First-principles data

| compound | space group | method | result |
|---|---|---|---|
| ScRu2 | P63/mmc | r2SCAN+rVV10 | highest Drude plasma frequency along any direction 4.88 eV; plasma frequency spread Δωp (max − min) 1.35 eV |
| Li3Pt2F | R-3m | r2SCAN+rVV10 | highest Drude plasma frequency along any direction 7.52 eV; plasma frequency spread Δωp (max − min) 6.76 eV |
| HfTa2H4 | I41/a | r2SCAN+rVV10 | highest Drude plasma frequency along any direction 3.97 eV; plasma frequency spread Δωp (max − min) 0.73 eV |
| LaNb6S8 | P-3 | r2SCAN+rVV10 | highest Drude plasma frequency along any direction 4.32 eV; plasma frequency spread Δωp (max − min) 3.30 eV |
| LuHf5CoTe2 | Amm2 | r2SCAN+rVV10 | highest Drude plasma frequency along any direction 5.37 eV; plasma frequency spread Δωp (max − min) 4.23 eV |
| Fe3GeTe2 | P63/mmc | r2SCAN+rVV10 | highest Drude plasma frequency along any direction 3.68 eV; majority-minus-minority spin difference in the squared Drude plasma frequency Δ(ω_p²) 6.9 eV² |
| Y3IrI3 | P21/m | r2SCAN+rVV10 | highest Drude plasma frequency along any direction 2.18 eV; plasma frequency spread Δωp (max − min) 1.83 eV |
| Ca7Zn4Ga4 | Immm | r2SCAN+rVV10 | highest Drude plasma frequency along any direction 5.52 eV; plasma frequency spread Δωp (max − min) 4.49 eV |
| theta-CuAl2 | I4/mcm | r2SCAN+rVV10 | highest Drude plasma frequency along any direction 8.96 eV; plasma frequency spread Δωp (max − min) 0.60 eV |
| Nb4CoP | P4/mcc | r2SCAN+rVV10 | highest Drude plasma frequency along any direction 2.57 eV; plasma frequency spread Δωp (max − min) 0.29 eV |
| MoIn4S2 | P3m1 | r2SCAN+rVV10 | highest Drude plasma frequency along any direction 6.68 eV; plasma frequency spread Δωp (max − min) 4.85 eV |
| ThPdIn | P-62m | r2SCAN+rVV10 | highest Drude plasma frequency along any direction 3.54 eV; plasma frequency spread Δωp (max − min) 1.09 eV |
| PtBe | Pm-3m | r2SCAN+rVV10 | highest Drude plasma frequency along any direction 6.87 eV; plasma frequency spread Δωp (max − min) 0.00 eV |
| LaCoC | P42/mmc | r2SCAN+rVV10 | highest Drude plasma frequency along any direction 2.20 eV; plasma frequency spread Δωp (max − min) 1.02 eV |
| HfTaTe | P4/nmm | r2SCAN+rVV10 | highest Drude plasma frequency along any direction 3.64 eV; plasma frequency spread Δωp (max − min) 2.13 eV |
| Ta4BC3 | Cmcm | r2SCAN+rVV10 | highest Drude plasma frequency along any direction 5.91 eV; plasma frequency spread Δωp (max − min) 3.84 eV |
| CrB-type HfAl | Cmcm | r2SCAN+rVV10 | highest Drude plasma frequency along any direction 6.51 eV; plasma frequency spread Δωp (max − min) 3.02 eV |
| Li2Al | Cmcm | r2SCAN+rVV10 | highest Drude plasma frequency along any direction 5.96 eV; plasma frequency spread Δωp (max − min) 1.34 eV |
| Rb2CdIn4As | P4mm | r2SCAN+rVV10 | highest Drude plasma frequency along any direction 4.21 eV; plasma frequency spread Δωp (max − min) 3.69 eV |
| Pt4SbTe3 | Pm | r2SCAN+rVV10 | highest Drude plasma frequency along any direction 6.44 eV; average in-plane plasma frequency 5.79 eV |
| CaTl3 | Pm-3m | r2SCAN+rVV10 | highest Drude plasma frequency along any direction 7.53 eV; plasma frequency spread Δωp (max − min) 0.00 eV |
| Pr4Pt16B3 | Pmm2 | r2SCAN+rVV10 | highest Drude plasma frequency along any direction 3.43 eV; plasma frequency spread Δωp (max − min) 0.49 eV |
| Ti3Ag7Ga2 | P4/mmm | r2SCAN+rVV10 | highest Drude plasma frequency along any direction 5.32 eV; plasma frequency spread Δωp (max − min) 2.99 eV |
| BaAuSi | P63/mmc | r2SCAN+rVV10 | highest Drude plasma frequency along any direction 5.56 eV; plasma frequency spread Δωp (max − min) 3.92 eV |
| NaCu4As2 | R-3m | r2SCAN+rVV10 | highest Drude plasma frequency along any direction 5.12 eV; plasma frequency spread Δωp (max − min) 4.35 eV |
| Hf2Al | I4/mcm | r2SCAN+rVV10 | highest Drude plasma frequency along any direction 4.67 eV; plasma frequency spread Δωp (max − min) 1.66 eV |
| CaTl3F | P4/nmm | r2SCAN+rVV10 | highest Drude plasma frequency along any direction 5.56 eV; plasma frequency spread Δωp (max − min) 4.72 eV |
| Rb2Cd3InAs4 | Cm | r2SCAN+rVV10 | highest Drude plasma frequency along any direction 2.25 eV; plasma frequency spread Δωp (max − min) 1.18 eV |
| 3R-TaS2 | - | r2SCAN+rVV10 | highest Drude plasma frequency along any direction 2.79 eV; plasma frequency spread Δωp (max − min) 2.28 eV |
| Li6MgO | R-3m | r2SCAN+rVV10 | highest Drude plasma frequency along any direction 5.10 eV; plasma frequency spread Δωp (max − min) 4.70 eV |
| TlTa2Te4 | R-3m | r2SCAN+rVV10 | highest Drude plasma frequency along any direction 3.05 eV; average in-plane plasma frequency 3.05 eV |
| ZrTaTe6 | Pm | r2SCAN+rVV10 | highest Drude plasma frequency along any direction 6.82 eV; average in-plane plasma frequency 5.05 eV |